Simulation summary

Crystal; Case; Functional; DOS within ~0.4 eV of EF [states/eV per atom]
alpha-chromium; neutral Hᵢ defect, supercell size: 32 atoms; r²SCAN; 0.709